Calculated properties

crystal & symmetry & functional & theoretical band gap [eV] \\
\hline
CsYBeSe3 & Cmcm & HSE06 & 2.93 \\
RbPbPS4 & P2_12_12_1, no. 19 & HSE06 & 3.21 \\
KSr2ScCl8 & P2/m, no. 10 & HSE06 & 5.29 \\
CsBaYCl6 & P-31c, no. 163 & HSE06 & 6.84 \\
RbPdF4 & C2/c, no. 15 & HSE06 & 2.45 \\
(HCl)2(Br2) & P-1, no. 2 & HSE06 & 3.59 \\
cubic antiperovskite Sr3SnO & - & HSE06 & 0.16 \\
C15H14N4O & P2_1, no. 4 & HSE06 & 3.34 \\
K3AgMo2O8 & P-3m1, no. 164 & HSE06 & 4.82 \\
NaTlMoCl6 & P-31c, no. 163 & HSE06 & 1.39 \\
Cs4Rb3NaCl8 & R-3m, no. 166 & HSE06 & 6.13 \\
La2Au3Si & Fmmm, no. 69 & r²SCAN & 0.00 \\